Relaxed structures from a DFT study of Au on Ge's site at the 90° Shockley partial in Ge (Fd-3m)

They can include metastable forms and reference structures, such as a clean host or a free molecule. Learned potentials proposed many of the starting structures, and made any amorphous part.

The defect in the dipole's cell (AuGe575, net moment 1 μB), relaxed in r2SCAN:
576
Lattice="19.6782 -19.7375 0.0104 21.9969 19.7375 -0.0297 0 0 16.0607" pbc="T T T"
Ge 22.772 -16.018 0.004
Ge 22.688 -13.559 0.005
Ge 18.03 -12.753 0.003
Ge 24.968 -12.692 0.006
Ge 11.002 -10.298 0.01
Ge 18.015 -10.282 0.005
Ge 24.949 -10.249 0.007
Ge 20.341 -9.457 0.007
Ge 20.384 -6.993 0.011
Ge 27.281 -6.992 0.007
Ge 15.738 -6.165 0.002
Ge 22.712 -6.163 0.011
Ge 29.588 -6.206 0.03
Ge 8.615 -6.141 0.003
Ge 15.845 -3.694 0.006
Ge 22.83 -3.703 0.015
Ge 3.826 -2.874 0.008
Ge 18.222 -2.886 0.009
Ge 25.165 -2.868 0.013
Ge 18.537 -0.434 0.017
Ge 25.444 -0.416 0.007
Ge 1.112 0.414 0.005
Ge 20.874 0.412 0.005
Ge 27.809 0.408 -0.012
Ge 21.153 2.865 0.013
Ge 28.139 2.862 0.026
Ge 14.356 3.014 0.02
Ge 23.496 3.703 0.018
Ge 16.662 3.753 0.009
Ge 30.613 6.141 0.041
Ge 16.723 6.188 0.008
Ge 23.607 6.165 0.008
Ge 32.976 6.93 -0.015
Ge 19.028 6.994 0.003
Ge 25.945 6.984 0.014
Ge 19.051 9.441 -0.003
Ge 12.158 9.455 -0.013
Ge 25.98 9.452 -0.001
Ge 14.462 10.232 0.019
Ge 21.352 10.276 -0.009
Ge 28.313 10.269 0.006
Ge 14.442 12.663 0.046
Ge 21.317 12.733 -0.02
Ge 28.29 12.746 -0.012
Ge 16.732 13.468 -0.018
Ge 23.62 13.565 -0.021
Ge 29.649 -3.763 0.063
Ge 31.953 -3.018 0.117
Ge 3.482 -0.412 0.067
Ge 7.946 0.45 0.066
Ge 30.532 3.655 0.088
Ge 13.929 0.635 0.28
Ge 32.372 -0.655 0.682
Ge 11.606 0.645 1.306
Ge 34.729 -0.626 1.674
Ge 11.038 2.997 1.842
Ge 12.203 -6.084 1.94
Ge 12.241 -3.578 1.874
Ge 39.291 0.402 1.902
Ge 8.712 7.067 1.939
Ge 17.01 -16.866 1.989
Ge 19.311 -16.025 2.003
Ge 19.218 -13.566 2.007
Ge 26.119 -13.526 1.998
Ge 14.49 -12.805 2.007
Ge 21.524 -12.737 2.009
Ge 14.498 -10.306 2.004
Ge 21.5 -10.279 2.011
Ge 28.377 -10.249 1.987
Ge 16.839 -9.47 2.016
Ge 30.693 -9.502 2.007
Ge 9.836 -9.434 2.022
Ge 23.804 -9.441 2.016
Ge 30.692 -7.084 2.02
Ge 16.882 -6.989 2.022
Ge 23.84 -6.989 2.02
Ge 9.847 -6.923 2.007
Ge 19.229 -6.175 2.021
Ge 26.151 -6.169 2.015
Ge 5.034 -3.683 2.022
Ge 19.344 -3.708 2.029
Ge 26.248 -3.715 2.027
Ge 35.217 -3.012 1.975
Ge 21.696 -2.879 2.023
Ge 7.357 -2.824 2.036
Ge 14.689 -2.821 1.991
Ge 21.951 -0.421 2.029
Ge 28.751 -0.437 2.047
Ge 17.505 0.412 2.05
Ge 24.303 0.421 2.013
Ge 4.254 2.888 2.005
Ge 17.722 2.868 2.021
Ge 24.631 2.873 2.031
Ge 34.138 3.515 1.981
Ge 20.042 3.695 2.023
Ge 6.5 3.769 1.976
Ge 13.269 3.891 2
Ge 34.142 6.042 1.983
Ge 20.148 6.151 2.011
Ge 27.108 6.157 2.027
Ge 13.296 6.297 2.012
Ge 15.61 7.017 2.015
Ge 22.465 6.991 2.014
Ge 15.617 9.443 2.021
Ge 22.501 9.453 2.003
Ge 29.497 9.454 2.023
Ge 17.911 10.258 2.007
Ge 24.82 10.285 2.003
Ge 17.876 12.697 2
Ge 24.796 12.751 1.992
Ge 20.153 13.552 1.984
Ge 27.116 13.586 1.995
Ge 20.053 16.006 1.966
Ge 22.328 16.849 1.97
Ge 21.966 19.306 1.951
Ge 32.98 -6.296 2.087
Ge 32.968 -3.872 2.138
Ge 28.556 -2.907 2.06
Ge 15.186 -0.389 2.09
Ge 4.659 0.437 2.072
Ge 31.671 2.757 2.11
Ge 27.009 3.683 2.05
Ge 29.466 6.959 2.063
Ge 7.076 -0.354 2.189
Ge 31.047 0.345 2.447
Ge 11.746 -0.358 3.612
Ge 35.756 0.35 3.763
Ge 11.137 -2.766 3.91
Ge 38.166 -0.443 3.891
Ge 9.88 3.853 3.862
Ge 9.868 6.276 3.924
Ge 20.493 -16.852 4.01
Ge 22.775 -16.012 4.02
Ge 15.717 -13.589 4.008
Ge 22.68 -13.561 4.018
Ge 18.039 -12.755 4.015
Ge 24.969 -12.73 4.016
Ge 11.005 -10.303 4.022
Ge 18.02 -10.287 4.018
Ge 24.938 -10.285 4.018
Ge 20.343 -9.464 4.02
Ge 27.231 -9.467 4.003
Ge 13.335 -9.432 4.004
Ge 20.384 -7.001 4.024
Ge 27.239 -7.039 4.02
Ge 13.357 -6.926 3.983
Ge 29.549 -6.306 4.02
Ge 22.705 -6.168 4.027
Ge 8.686 -6.051 4.026
Ge 15.722 -6.135 4.028
Ge 29.575 -3.9 4.042
Ge 36.338 -3.773 4.007
Ge 15.802 -3.653 4.039
Ge 22.815 -3.711 4.031
Ge 8.674 -3.529 4.018
Ge 3.799 -2.881 4.015
Ge 18.2 -2.871 4.041
Ge 25.136 -2.884 4.033
Ge 3.451 -0.42 4.011
Ge 25.346 -0.426 4.04
Ge 1.114 0.421 3.968
Ge 27.654 0.386 4.036
Ge 35.47 2.818 3.955
Ge 14.292 2.903 3.986
Ge 21.158 2.865 4.035
Ge 7.613 3.018 4.011
Ge 16.608 3.693 4.023
Ge 23.499 3.704 4.038
Ge 37.792 3.679 3.967
Ge 16.703 6.144 4.018
Ge 23.614 6.171 4.023
Ge 32.991 6.923 4.004
Ge 19.012 6.966 4.018
Ge 25.953 6.999 4.028
Ge 12.158 7.065 4.018
Ge 19.045 9.415 4.007
Ge 12.156 9.482 4.025
Ge 25.997 9.476 4.013
Ge 14.472 10.228 4.032
Ge 21.342 10.266 4.007
Ge 28.334 10.315 4.019
Ge 21.311 12.724 3.992
Ge 28.337 12.808 4.003
Ge 16.725 13.518 4.002
Ge 23.609 13.558 3.993
Ge 23.505 16.015 3.978
Ge 18.903 16.844 3.971
Ge 18.505 -0.418 4.107
Ge 14.043 0.44 4.072
Ge 20.872 0.411 4.073
Ge 28.15 2.822 4.07
Ge 30.634 6.088 4.082
Ge 14.46 12.65 4.056
Ge 31.807 -3.011 4.158
Ge 30.594 3.58 4.153
Ge 8.043 0.629 4.293
Ge 31.224 -0.665 4.719
Ge 10.354 0.638 5.339
Ge 28.936 -0.642 5.825
Ge 34.909 -0.457 5.886
Ge 39.347 0.409 5.898
Ge 10.915 2.98 5.871
Ge 17.005 -16.866 6.01
Ge 19.308 -16.03 6.021
Ge 19.216 -13.57 6.027
Ge 26.115 -13.511 6.039
Ge 14.548 -12.744 6.018
Ge 21.522 -12.744 6.029
Ge 14.528 -10.265 6.009
Ge 21.493 -10.286 6.032
Ge 28.384 -10.259 6.006
Ge 23.797 -9.458 6.027
Ge 30.686 -9.465 6.039
Ge 9.838 -9.441 6.032
Ge 16.863 -9.449 6.024
Ge 16.9 -6.979 6.025
Ge 23.825 -7.01 6.035
Ge 30.687 -7.043 6.048
Ge 9.847 -6.935 6.03
Ge 19.244 -6.17 6.033
Ge 26.131 -6.204 6.03
Ge 12.198 -6.092 6.008
Ge 26.198 -3.767 6.044
Ge 5.013 -3.698 6.017
Ge 19.36 -3.709 6.038
Ge 12.229 -3.589 5.986
Ge 28.501 -3.024 6.033
Ge 21.71 -2.876 6.045
Ge 35.182 -2.929 5.993
Ge 7.318 -2.818 6.012
Ge 4.48 0.432 6.048
Ge 4.254 2.901 6.019
Ge 17.705 2.863 6.04
Ge 24.635 2.876 6.049
Ge 13.227 3.737 6.003
Ge 20.035 3.686 6.039
Ge 34.305 3.661 6.008
Ge 6.507 3.792 6.038
Ge 20.143 6.146 6.028
Ge 34.225 6.139 6.005
Ge 13.263 6.183 6.011
Ge 27.107 6.162 6.037
Ge 8.726 7.045 5.958
Ge 15.577 6.965 6.023
Ge 22.462 6.984 6.029
Ge 15.606 9.399 6.026
Ge 22.498 9.446 6.016
Ge 29.496 9.46 6.028
Ge 17.902 10.233 6.008
Ge 24.816 10.276 6.018
Ge 17.882 12.676 5.989
Ge 24.788 12.742 6.003
Ge 20.156 13.55 5.995
Ge 27.104 13.575 6.005
Ge 20.07 16.009 5.978
Ge 22.345 16.854 5.985
Ge 22.031 19.318 5.953
Ge 32.991 -6.285 6.064
Ge 32.97 -3.864 6.103
Ge 14.646 -2.82 6.074
Ge 6.79 -0.381 6.118
Ge 22.003 -0.425 6.069
Ge 17.335 0.418 6.119
Ge 24.338 0.421 6.076
Ge 31.982 2.799 6.13
Ge 27.004 3.691 6.055
Ge 29.46 6.97 6.056
Ge 14.905 -0.352 6.214
Ge 32.639 0.385 6.363
Ge 10.221 -0.39 7.619
Ge 10.856 -2.802 7.914
Ge 38.348 -0.442 7.938
Ge 36.051 0.376 7.862
Ge 9.882 3.84 7.913
Ge 20.487 -16.854 8.035
Ge 22.771 -16.017 8.038
Ge 15.73 -13.568 8.033
Ge 22.687 -13.559 8.038
Ge 18.048 -12.738 8.038
Ge 24.968 -12.692 8.038
Ge 11.01 -10.295 8.041
Ge 18.025 -10.27 8.039
Ge 24.949 -10.248 8.038
Ge 13.348 -9.455 8.02
Ge 20.348 -9.449 8.041
Ge 27.252 -9.43 8.015
Ge 13.385 -6.965 8
Ge 20.389 -6.986 8.047
Ge 27.282 -6.989 8.037
Ge 15.743 -6.161 8.036
Ge 22.716 -6.16 8.047
Ge 8.614 -6.14 8.034
Ge 36.356 -3.815 7.96
Ge 8.53 -3.663 8.022
Ge 15.85 -3.691 8.041
Ge 3.828 -2.87 8.04
Ge 18.229 -2.882 8.049
Ge 25.573 -0.428 8.014
Ge 28.01 0.346 7.953
Ge 1.114 0.416 8.04
Ge 28.22 2.82 8.015
Ge 35.516 2.811 8.014
Ge 7.662 2.92 8.022
Ge 21.158 2.863 8.05
Ge 37.816 3.702 8.008
Ge 16.658 3.753 8.041
Ge 30.65 6.093 8.041
Ge 16.721 6.188 8.037
Ge 23.608 6.162 8.04
Ge 9.859 6.263 7.968
Ge 32.998 6.936 8.012
Ge 12.158 7.037 8.014
Ge 19.026 6.994 8.03
Ge 25.946 6.981 8.043
Ge 19.052 9.439 8.02
Ge 12.158 9.461 8.022
Ge 25.98 9.451 8.029
Ge 14.473 10.213 8.03
Ge 21.351 10.279 8.02
Ge 28.311 10.274 8.032
Ge 14.465 12.635 8.036
Ge 21.319 12.736 8.007
Ge 28.288 12.751 8.017
Ge 16.739 13.486 7.985
Ge 23.62 13.57 8.01
Ge 23.524 16.029 8
Ge 18.915 16.828 7.978
Ge 29.59 -6.19 8.055
Ge 22.833 -3.698 8.057
Ge 29.642 -3.745 8.07
Ge 31.96 -3.007 8.146
Ge 25.169 -2.87 8.056
Ge 3.482 -0.408 8.1
Ge 18.551 -0.432 8.066
Ge 20.896 0.409 8.066
Ge 7.938 0.45 8.095
Ge 14.353 3.013 8.051
Ge 30.628 3.586 8.077
Ge 23.501 3.699 8.054
Ge 13.924 0.634 8.311
Ge 32.51 -0.648 8.599
Ge 11.6 0.645 9.336
Ge 34.806 -0.669 9.664
Ge 12.24 -3.578 9.905
Ge 11.036 2.998 9.872
Ge 17.02 -16.862 10.042
Ge 19.319 -16.019 10.046
Ge 19.224 -13.56 10.045
Ge 26.12 -13.522 10.031
Ge 14.499 -12.798 10.04
Ge 21.53 -12.731 10.044
Ge 14.504 -10.299 10.037
Ge 21.507 -10.272 10.045
Ge 28.379 -10.242 10.02
Ge 16.844 -9.464 10.049
Ge 30.689 -9.485 10.042
Ge 9.838 -9.434 10.049
Ge 23.813 -9.432 10.049
Ge 9.847 -6.923 10.037
Ge 26.168 -6.154 10.049
Ge 12.203 -6.083 9.971
Ge 35.259 -3.054 9.979
Ge 14.687 -2.82 10.023
Ge 24.439 0.405 10.05
Ge 39.349 0.411 9.983
Ge 4.254 2.891 10.038
Ge 24.669 2.865 10.048
Ge 34.16 3.524 10.014
Ge 27.052 3.653 10.04
Ge 6.5 3.772 10.008
Ge 13.266 3.892 10.031
Ge 34.158 6.049 10.013
Ge 27.125 6.136 10.037
Ge 20.146 6.156 10.041
Ge 13.295 6.297 10.043
Ge 15.608 7.019 10.045
Ge 22.463 6.993 10.042
Ge 8.712 7.071 9.972
Ge 15.617 9.444 10.047
Ge 29.502 9.445 10.034
Ge 22.499 9.455 10.032
Ge 17.912 10.255 10.025
Ge 24.819 10.285 10.031
Ge 17.879 12.693 10.007
Ge 24.795 12.752 10.022
Ge 20.157 13.547 10.013
Ge 27.115 13.587 10.026
Ge 20.06 15.998 9.993
Ge 22.333 16.847 10.005
Ge 22.003 19.308 10.013
Ge 30.694 -7.059 10.053
Ge 16.888 -6.984 10.056
Ge 23.856 -6.979 10.054
Ge 33.01 -6.366 10.075
Ge 19.237 -6.169 10.057
Ge 33.03 -3.965 10.096
Ge 5.032 -3.682 10.054
Ge 19.357 -3.702 10.068
Ge 26.281 -3.7 10.063
Ge 21.714 -2.872 10.067
Ge 28.597 -2.888 10.092
Ge 7.355 -2.824 10.068
Ge 15.182 -0.388 10.121
Ge 22.037 -0.42 10.069
Ge 28.948 -0.442 10.088
Ge 4.657 0.438 10.109
Ge 17.498 0.416 10.082
Ge 31.726 2.725 10.131
Ge 17.72 2.873 10.053
Ge 20.041 3.699 10.053
Ge 29.48 6.946 10.052
Ge 7.074 -0.353 10.221
Ge 31.283 0.269 10.461
Ge 11.742 -0.358 11.64
Ge 35.709 0.292 11.805
Ge 11.134 -2.767 11.94
Ge 38.154 -0.464 11.928
Ge 9.88 3.852 11.893
Ge 15.704 -13.605 12.044
Ge 18.03 -12.761 12.05
Ge 24.981 -12.711 12.049
Ge 13.334 -9.432 12.034
Ge 27.256 -9.427 12.036
Ge 13.357 -6.926 12.014
Ge 36.361 -3.833 12.014
Ge 8.672 -3.531 12.048
Ge 1.13 0.425 12.025
Ge 35.43 2.77 12.002
Ge 14.291 2.904 12.015
Ge 7.613 3.017 12.042
Ge 23.515 3.701 12.05
Ge 37.76 3.658 12.01
Ge 23.62 6.168 12.044
Ge 9.868 6.276 11.954
Ge 32.988 6.927 12.026
Ge 19.009 6.973 12.047
Ge 25.962 6.988 12.039
Ge 12.156 7.065 12.047
Ge 19.04 9.423 12.036
Ge 25.999 9.467 12.033
Ge 21.34 10.265 12.038
Ge 28.337 10.304 12.038
Ge 21.307 12.722 12.026
Ge 28.337 12.799 12.028
Ge 16.736 13.476 12.022
Ge 23.607 13.554 12.026
Ge 23.502 16.011 12.015
Ge 18.909 16.828 11.999
Ge 20.502 -16.848 12.05
Ge 22.783 -16.003 12.056
Ge 22.691 -13.549 12.052
Ge 11.006 -10.301 12.052
Ge 18.02 -10.291 12.051
Ge 24.959 -10.259 12.051
Ge 20.346 -9.461 12.053
Ge 20.396 -6.996 12.058
Ge 27.29 -6.984 12.053
Ge 22.722 -6.157 12.061
Ge 29.6 -6.201 12.061
Ge 8.684 -6.053 12.055
Ge 15.721 -6.135 12.059
Ge 29.716 -3.753 12.074
Ge 15.801 -3.652 12.069
Ge 22.851 -3.698 12.069
Ge 32.016 -2.994 12.077
Ge 3.797 -2.884 12.051
Ge 18.199 -2.868 12.07
Ge 25.188 -2.862 12.074
Ge 3.461 -0.421 12.057
Ge 18.513 -0.415 12.127
Ge 25.519 -0.414 12.103
Ge 14.037 0.441 12.099
Ge 20.888 0.412 12.082
Ge 27.902 0.397 12.127
Ge 21.168 2.868 12.056
Ge 28.175 2.854 12.089
Ge 30.577 3.627 12.123
Ge 16.605 3.701 12.054
Ge 30.631 6.117 12.083
Ge 16.699 6.153 12.052
Ge 12.154 9.484 12.053
Ge 14.472 10.221 12.065
Ge 14.459 12.64 12.087
Ge 8.044 0.629 12.325
Au 32.528 -0.534 12.483
Ge 10.355 0.638 13.37
Ge 34.698 -0.663 13.833
Ge 39.313 0.396 13.936
Ge 10.917 2.979 13.901
Ge 16.994 -16.876 14.04
Ge 14.503 -12.787 14.048
Ge 14.506 -10.294 14.039
Ge 28.385 -10.258 14.035
Ge 12.196 -6.093 14.038
Ge 5.015 -3.705 14.048
Ge 12.227 -3.589 14.015
Ge 35.24 -3.04 14.028
Ge 7.318 -2.82 14.044
Ge 34.188 3.569 14.037
Ge 13.229 3.736 14.032
Ge 34.165 6.078 14.033
Ge 13.264 6.182 14.039
Ge 8.727 7.046 13.988
Ge 22.499 9.444 14.044
Ge 17.9 10.231 14.046
Ge 24.819 10.269 14.043
Ge 17.875 12.671 14.033
Ge 24.789 12.736 14.032
Ge 20.15 13.544 14.031
Ge 27.107 13.566 14.034
Ge 20.057 16.001 14.017
Ge 22.335 16.848 14.021
Ge 22.012 19.313 13.993
Ge 19.301 -16.032 14.053
Ge 19.215 -13.57 14.058
Ge 26.118 -13.509 14.069
Ge 21.524 -12.736 14.06
Ge 21.505 -10.274 14.062
Ge 16.846 -9.468 14.054
Ge 30.682 -9.465 14.066
Ge 9.835 -9.442 14.061
Ge 23.814 -9.433 14.057
Ge 16.891 -6.992 14.054
Ge 23.861 -6.976 14.066
Ge 30.685 -7.04 14.078
Ge 9.846 -6.936 14.059
Ge 32.986 -6.304 14.105
Ge 19.238 -6.177 14.06
Ge 26.178 -6.144 14.063
Ge 32.993 -3.884 14.123
Ge 19.358 -3.713 14.063
Ge 26.306 -3.687 14.076
Ge 21.71 -2.876 14.067
Ge 28.648 -2.889 14.09
Ge 14.642 -2.819 14.101
Ge 29.104 -0.452 14.143
Ge 22.007 -0.423 14.075
Ge 4.492 0.433 14.086
Ge 17.33 0.421 14.136
Ge 24.344 0.426 14.067
Ge 4.261 2.901 14.051
Ge 17.707 2.865 14.065
Ge 24.633 2.881 14.07
Ge 20.038 3.69 14.06
Ge 26.998 3.704 14.074
Ge 6.512 3.793 14.07
Ge 20.144 6.151 14.055
Ge 27.101 6.171 14.062
Ge 15.575 6.974 14.061
Ge 22.466 6.982 14.053
Ge 29.456 6.974 14.078
Ge 15.598 9.412 14.071
Ge 29.493 9.461 14.054
Ge 6.797 -0.383 14.153
Ge 14.901 -0.352 14.238
Ge 31.769 2.839 14.167
Ge 31.568 0.391 14.568
Ge 10.227 -0.39 15.65
Ge 35.838 0.334 15.804
Ge 10.857 -2.802 15.945
Ge 38.209 -0.455 15.928
Ge 9.884 3.839 15.943
Ge 13.34 -9.461 16.049
Ge 27.25 -9.432 16.044
Ge 13.381 -6.97 16.028
Ge 36.345 -3.843 16.041
Ge 35.454 2.787 16.021
Ge 37.774 3.675 16.025
Ge 9.861 6.262 15.998
Ge 12.16 7.033 16.04
Ge 23.521 16.025 16.03
Ge 18.892 16.827 16.016
Ge 20.489 -16.857 16.059
Ge 15.705 -13.59 16.058
Ge 8.531 -3.664 16.053
Ge 7.666 2.919 16.052
